Computed values

Crystal	Space group	Method	Result
Ti3MoIn2	Cmmm	r²SCAN	minimum titanium–molybdenum bond distance d_min 2.68 Å; minimum titanium–indium bond distance d_min 2.82 Å
Cs4Y3NpTe8	R-3m	r2SCAN+rVV10	minimum yttrium–tellurium bond distance d_min 3.11 Å; minimum neptunium–tellurium bond distance d_min 3.16 Å; minimum cesium–tellurium bond distance d_min 3.75 Å
Ba3Zn2Sb4	C2/m	r2SCAN+rVV10	minimum zinc–antimony bond distance d_min 2.74 Å; minimum barium–antimony bond distance d_min 3.45 Å
G-phase Ti6Co7Al16	-	r²SCAN	minimum cobalt–aluminum bond distance d_min 2.39 Å; minimum titanium–aluminum bond distance d_min 2.70 Å